Simulation summary

With ωB97M-V/SMD//B3LYP-D4, we obtain for the acidic hydrolysis of the SiC or SiCO cluster model SiF<sub>3</sub>-CH(SiH<sub>3</sub>)<sub>2</sub> at its Si–C bond by H<sub>3</sub>O⁺ in the aqueous phase (3 additional explicit H₂O, etchant at 1 mol L⁻¹, associative reaction path) (remark: this method missed its lab check; the change with temperature is unreliable; probably too high, as the hydronium must stay beside the bond) a ΔG‡(80 °C, largest rise from reactants or any earlier minimum) of 199.7 kJ/mol, a decadic logarithm of the Eyring–Polanyi rate per bond in s⁻¹ at 80 °C with etchant at 1 mol dm⁻³ of -16.7, a ΔG‡(160 °C, largest rise from reactants or any earlier minimum) of 217.9 kJ/mol and a decadic logarithm of the Eyring–Polanyi rate per bond in s⁻¹ at 160 °C with etchant at 1 mol dm⁻³ of -13.3.